Simulation summary

ZnCoBa2N [P4/mmm], Ir substituting for Co, 1/6 substitution | HSE06 | substitution energy E_sub: -1.56 eV